DFT results

PBEsol on r2SCAN+rVV10 geometries predicts that a free-standing (101) film of 8 cation layers cut from polar orthorhombic (Pca21) Hf0.5Zr0.5O2 (polar axis c, Hf and Zr in alternate planes, 1×2 cell, with 3 × (OH⁻ added on the positive face and H⁺ added on the negative face) per 74 Å² cell) (remark: not checked against measurements; includes the effect of the field from its faces' net charge; the bare film is only metastable) has a total-energy change per pair of compensating surface charges, relative to the bare film, with H2O consumed (negative if favored) of -2.316 eV. LDA on r2SCAN+rVV10 geometries gives a free-standing (101) slab of tetragonal (P42/nmc) HfO2 with 3 cation layers (Miller indices refer to a 3.6 × 3.6 × 5.2 Å cell, 4 O per 45 Å² cell on each surface replaced by 2 F each) (remark: not checked against measurements; the bare film is only metastable; it may have no barrier to the lower form; only metastable) a formation energy of the F-substituted slab from the clean slab and HF with loss of H2O, per O replaced by 2 F (negative if favourable) of -1.589 eV.